Gd1 Pb2 Ru2 [I4/mmm, no. 139] was studied in PET-OMat-S (machine-learned potential), where its E_form equals 0.21 eV/atom. Ga3 In2 P5 [R3m, no. 160] was studied in MACE-MPA-0 (machine-learned potential), where its E_form equals -0.32 eV/atom. c-hafnia was studied in DFT-PBE (remark: doubtful: it includes the strain energy of another functional's geometry), where its E_form equals -3.53 eV/atom. Experimentally, HfO2 (monoclinic, P21/c) has a formation enthalpy of -1144.7 kJ/mol (298 K). Nb1 O8 Ti2 Y1 [I4̄, no. 82] was studied in DFT-PBEsol, where its E_form equals -3.10 eV/atom.